Al₄Au₂LaSi (P4/nmm, no. 129) by r²SCAN → real part of the dielectric function at 633 nm 5.0, ε″(633 nm) 19
BaIrNiO₆ (P312, no. 149) by r2SCAN+U shifted to the HSE06 gap → RI at 589 nm (polarization ⊥ c) 2.72, real part of the refractive index for E ∥ c at 589 nm 2.64
Mn22AlC6 (Fm-3m) by r²SCAN → DOS(EF) 0.61 per eV per atom
C₁₂H₃₀N₂O₇ (R3, no. 146) by r2SCAN+rVV10 → splitting of the top two valence bands 0.69 eV
BaNbRbS₄ (P2₁/m, no. 11) by r2SCAN+rVV10 → shear modulus μ 8.1 GPa, modulus of elasticity 21.3 GPa, Poisson's ratio 0.31, ρ 3.43 g/cc, bulk modulus (K) 17.5 GPa, universal elastic anisotropy index 2.5
As₂Cs₃KO₅ (Cm, no. 8) by r²SCAN → calculated Eg 3.03 eV
Fr₅IrO₆ (C2/m, no. 12) by r²SCAN → mean-field ordering temperature 85 K, Curie-Weiss temperature θCW 85 K, magnon band width 44 meV
CaY3Mg4 (P4/mmm) by r²SCAN → 4d orbital population per Y atom (occupied states) 2.5, yttrium 4d band centre (filled states only, Fermi level at zero) -1.04 eV
N₃Y₄ (Pm3̄m, no. 221) by r²SCAN → imaginary part of the interband dielectric function at 0.5 eV 18, imaginary part of the interband dielectric function at 0.75 eV 22, imaginary part of the interband dielectric function at 1 eV 16, imaginary part of the interband dielectric function at 1.25 eV 6.8, imaginary part of the interband dielectric function at 1.5 eV 6.5, imaginary part of the interband dielectric function at 2 eV 6.9
Li₂Na₂P₂S₆ (C2/m, no. 12) by r2SCAN shifted to the HSE06 gap → absorption threshold for vertical transitions at α = 1 μm⁻¹ 4.27 eV, calculated energy difference ΔE (absorption onset minus band gap) 0.58 eV, absorption threshold for vertical transitions at α = 10 μm⁻¹ 4.57 eV, optical absorption coefficient for vertical transitions at a wavelength of 589 nm 0.00 per μm, maximum theoretical PV efficiency for a 0.5-micrometer-thick absorber (direct absorption only) 0.0 %
H₅K (Imm2, no. 44) by r2SCAN shifted to the HSE06 gap → absorption threshold for vertical transitions at α = 1 μm⁻¹ 4.51 eV, calculated energy difference ΔE (absorption onset minus band gap) 0.45 eV, absorption threshold for vertical transitions at α = 10 μm⁻¹ 4.60 eV, optical absorption coefficient for vertical transitions at a wavelength of 589 nm 0.00 per μm, maximum theoretical PV efficiency for a 0.5-micrometer-thick absorber (direct absorption only) 0.0 %
AgCeEuTe₃ (Cmcm, no. 63) by r2SCAN+rVV10 → volume 31.4 Å³ per atom